Crystal; Case; Theory; Remark; Result
V_O + Cl near the interface of a-Al2O3 on a-SiO2; 0.6 Å from interface 1 on the amorphous Al2O3 side; hybrid DFT (HSE06); "one site in one model; its depth differs with its charge"; "total spin magnetic moment (q = -1) 0.00 μ_B; nearest-neighbor distance of the Cl atom, to Al, charge state -1 2.308 Å; IAO-based partial atomic charge on Cl at total charge -1 -0.39 e"
amorphous gallium zinc oxide with an atomic Ga:Zn ratio of 1:2; "Zn atom (bonded to 3 O; to 4 O without the defect; 2.18 Å from the defect) at an O vacancy (charge 0; the missing O was bonded to 1 Ga and 3 Zn; nearest metals Zn at 1.5 Å, Ga at 1.7 Å, Zn at 2.2 Å, Zn at 2.2 Å and Zn at 3.3 Å)"; DFT (r2SCAN); "not checked against measurements; a learned potential made the glass; with the core hole its sign may differ"; "Zn 1s binding energy shift in the initial-state approximation, relative to the Zn mean in the pristine film 0.37 eV; initial-state zinc 1s core-electron binding energy minus that of the same atom without the defect 0.68 eV"